First-principles data

The reaction Ru(tmm)(CO)3 → Ru(tmm)(CO)2* + CO (Ru(tmm)(CO)3 = tricarbonyl(trimethylenemethane)ruthenium) at a full inhibitor layer of aniline (bound by aniline → C6H6N* + H*; 1.7 per nm²), less one molecule per cell, on bare amorphous HfO2 (1.19 nm² cell) was studied in optB88-vdW//r2SCAN+rVV10 (remark: not checked against measurements; one patch of a glass that a learned potential made; the reference layer relaxed to a lower form), where its transition-state energy (relative to the separated reactants) equals 0.25 eV, its activation barrier (from the adsorbed state) equals 1.36 eV, its shift of the transition-state energy by the inhibitor (inhibited less uninhibited surface, each at its best site) equals 0.11 eV, its reaction energy (from the separated reactants to the adsorbed products) equals -0.15 eV and its reaction energy (from the separated reactants to the separated products) equals 0.33 eV.